- Ba2PdBi2 in C2/m: r²SCAN+rVV10 volume-normalised absorption cross-section of a small spherical particle in water over 400–700 nm 14 μm²/μm³, volume-normalised absorption cross-section of a small spherical particle in water over 700–1350 nm 7.1 μm²/μm³
- Ba$_{4}$Ag$_{2}$Zn in I4/mmm: r²SCAN volume-normalised absorption cross-section of a small spherical particle in water over 400–700 nm 32 μm²/μm³, volume-normalised absorption cross-section of a small spherical particle in water over 700–1350 nm 12 μm²/μm³
- MoNiP$_{2}$ in Pnma: r²SCAN volume-normalised absorption cross-section of a small spherical particle in water over 400–700 nm 11 μm²/μm³, volume-normalised absorption cross-section of a small spherical particle in water over 700–1350 nm 4.9 μm²/μm³
- Sc$_{4}$RuRh$_{3}$ in Pmmm: r²SCAN volume-normalised absorption cross-section of a small spherical particle in water over 400–700 nm 20 μm²/μm³, volume-normalised absorption cross-section of a small spherical particle in water over 700–1350 nm 5.3 μm²/μm³
- Sr$_{2}$Ir$_{2}$Zn$_{3}$ in C2/m: r²SCAN volume-normalised absorption cross-section of a small spherical particle in water over 400–700 nm 23 μm²/μm³, volume-normalised absorption cross-section of a small spherical particle in water over 700–1350 nm 6.3 μm²/μm³
- Sr2In2Bi2P in C2/m: r²SCAN+rVV10 volume-normalised absorption cross-section of a small spherical particle in water over 400–700 nm 19 μm²/μm³, volume-normalised absorption cross-section of a small spherical particle in water over 700–1350 nm 4.8 μm²/μm³
- Sr3Pt4In4 in Immm: r²SCAN volume-normalised absorption cross-section of a small spherical particle in water over 400–700 nm 22 μm²/μm³, volume-normalised absorption cross-section of a small spherical particle in water over 700–1350 nm 5.8 μm²/μm³
- ZrPtGa in P-62c: r²SCAN volume-normalised absorption cross-section of a small spherical particle in water over 400–700 nm 11 μm²/μm³, volume-normalised absorption cross-section of a small spherical particle in water over 700–1350 nm 3.2 μm²/μm³